DFT results

NaSr3 (221) in Pm-3m was studied in r²SCAN, where its E_surf equals 0.37 J/m^2. Within r2SCAN0, TlBH4 (thallium borohydride) in F-43m is found to have a volume per atom of 13.1 Å3/atom. Within HSE06, BiCuS in Pnma is found to have a calculated min. direct gap of 0.41 eV. Within HSE06, KPd2O3 in R-3m (carriers: holes) (remark: or more) is found to have a mh* (HSE06, no SOC, heaviest direction) of 50 m_0. Within r2SCAN+rVV10, ZnAlSbS in R3m is found to have a lattice contribution to the thermal conductivity along a at 300 K (Boltzmann transport, r2SCAN functional) of 5.78 W m⁻¹ K⁻¹, a r2SCAN lattice thermal conductivity κL in the b direction at 300 K from the phonon Boltzmann equation of 5.78 W m⁻¹ K⁻¹, a lattice thermal conductivity along the c axis at 300 K (BTE, r2SCAN) of 7.05 W m⁻¹ K⁻¹, a κ-weighted median phonon MFP (r2SCAN, BTE, 300 K) of 62.7 nm, a direction-averaged phonon thermal conductivity of the isotopically pure crystal at 300 K from the Boltzmann transport equation with r2SCAN of 6.28 W m⁻¹ K⁻¹ and a 4ph scattering rate Γ_4ph normalised by the total rate for heat-carrying modes at 300 K (BTE with r2SCAN force constants) of 17.8 %. CdZnSe2 in P-4m2 was studied in r2SCAN with independent particles and HSE06's gap, at long wavelengths, where its IPA birefringence Δn(0) in the static limit equals 0.008 and its n(0) (IPA) equals 2.48. The (110) surface of La3Si2O in C2/c was studied in r²SCAN, where its E_surf equals 0.75 J/m^2. Sm2MgPtO6 in P2_1/c was studied in HSE06 (remark: 4f levels left out), where its calculated bandgap energy equals 3.90 eV. The (131) surface of TiGeSi in Cmcm was studied in r²SCAN, where its electron work function equals 4.45 eV. Within HSE06, Rb2Se3 in Cmc21 is found to have a calculated min. direct gap of 1.67 eV. Within Boltzmann equation in r2SCAN, fluorite-type PtGa2 in Fm-3m is found to have a coherence fraction κC/(κP + κC) at 300 K from r2SCAN BTE calculations of 2.79 % and an average phonon linewidth-to-frequency ratio at 300 K from the Boltzmann transport equation with r2SCAN of 2.46 %. Sc2IrGa in P4/mmm was studied in r²SCAN, where its D_calc equals 8.29 g cm⁻³, its decomposition energy (negative if stable) equals 15 meV/atom, its cohesive energy (E_coh) equals 5.39 eV/atom and its total density of states (TDOS) at EF equals 0.54 per eV per atom.